DFT results

Calculations on CoFe [Fd-3m, cubic] (double counting: fixed, bands: r2scan, kelvin: 600) with r2SCAN+DMFT at 600 K with a fixed double counting yield a magnetic-ion contribution to the states at the poorer edge of the DMFT gap (0 if there is no gap or a wide band sets it) of 0.00 % and a mean long-time local moment on iron in dynamical mean-field theory of 1.96 μB.
With PBEsol+DMFT at 600 K with a fixed double counting, we obtain for NiCo2Ta [R-3m, rhombohedral] (double counting: fixed, kelvin: 600) a magnetic-ion contribution to the states at the poorer edge of the DMFT gap (0 if there is no gap or a wide band sets it) of 0.00 %.
Calculations on κ-NiMo4Zr9 with PBEsol+DMFT at 600 K with a fixed double counting yield a magnetic-ion contribution to the states at the poorer edge of the DMFT gap (0 if there is no gap or a wide band sets it) of 0.00 %.
With r2SCAN+DMFT at 600 K, we obtain for Mo2Cu3O9 [P-1, triclinic] a magnetic-ion contribution to the states at the poorer edge of the DMFT gap (0 if there is no gap or a wide band sets it) of 45 %.